Simulation summary

r²SCAN+rVV10 with HSE06 band edges gives a monoclinic Nb2Se(001) contact to trigonal Ge2As2Te5(0001) (remark: this method failed a lab check: a barrier's change between two metals on one substrate) an n-type SBH of 0.01 eV and a p-type SBH of 0.44 eV.
r²SCAN+rVV10 gives chalcopyrite AgAlTe2(103) covered by chalcopyrite AgGaTe2(103), coincidence cell 3 an ideal work of adhesion of 1.13 J/m², a closest atomic contact across the interface of 2.62 Å and a dipole at the interface of -0.39 eV.
r²SCAN+rVV10 predicts that monoclinic Ba2Bi2O5(100) covered by hexagonal VP(10-10) has a minimum distance across the interface d_min of 1.68 Å and an interfacial dipole energy of 1.85 eV.
DFT-r2SCAN gives W in Cu a change in stacking fault energy per unit solute concentration of -0.229 mJ/m² per at.%, a stacking-fault energy γSF of the unalloyed metal of 51.074 mJ/m² and a misfit volume ΔV of 5.811 Å^3.
r²SCAN+rVV10 gives Mo(110) bonded to andalusite-type Al2SiO5(101) an equilibrium interface separation deq of 1.63 Å.
r²SCAN with hybrid band edges predicts that B0.9Ti0.1O1.55 on GaAs (remark: a learned potential made the glass; this method failed its lab check) has a conduction band offset (B0.9Ti0.1O1.55 relative to GaAs) of 2.68 eV and a valence band offset (hole barrier) of 4.761 eV.
r²SCAN+rVV10 gives tetragonal AlInAs2(112) [zincblende (110)] on a tetragonal AlGaAs2(100) [zincblende (110)] substrate, coincidence cell 3 (remark: not checked against measurements) a valence band offset of AlInAs2 with respect to AlGaAs2 of 0.13 eV and a conduction band offset of AlInAs2 with respect to AlGaAs2 of -0.11 eV.
r²SCAN with HSE06 band edges predicts that the LaRu2/InAlAs2(110) interface (remark: this method failed its lab check) has an n-type SBH of 0.24 eV and a p-type SBH of 1.12 eV.
DFT-r2SCAN gives largely disordered LaW on Al2O3, with 7 interfacial O atoms per nm² (remark: a learned potential made the glass) a Φm of the separated electrode of 2.635 eV.
r²SCAN+rVV10 with HSE06 band edges gives Fm-3m MgO(100) on R3m InSe(0001) a valence band offset of MgO with respect to InSe of -0.79 eV and a conduction band offset of MgO with respect to InSe of 4.78 eV.
r²SCAN+rVV10 predicts that rock-salt NdN(100) covered by L12 ScRh3(100) (remark: this method failed a lab check: work of separation) has an ideal work of separation (W_sep) of 2.39 J/m².
r²SCAN with HSE06 band edges gives Lu3Si5 on Si(110), with segregated Pd (remark: this method failed its lab check) an n-type SBH of 0.71 eV and a p-type SBH of 0.41 eV.
r²SCAN+rVV10 gives wurtzite-stannite Cu2MgSiSe4(010) covered by fergusonite PrNbO4(22-1) an ideal work of separation (W_sep) of 0.80 J/m², a minimum distance across the interface d_min of 1.99 Å and an interfacial dipole energy of -0.44 eV.
r²SCAN+rVV10 predicts that I4/mcm Ta2Ni(101) on Pnma Sb2S3(101) (remark: this method failed a lab check: work of separation) has an ideal work of separation (W_sep) of 3.29 J/m².
r²SCAN+rVV10 gives WSi2N4 on Mo0.75W0.25Te2 an areal binding energy of 18.49 meV/Å², an interface spacing of 3.611 Å and an interface dipole potential step of -0.157 eV.
DFT-r2SCAN gives the ScH2/α-Ga2O3(0001) interface a specific interface energy γi of -4.19 J/m².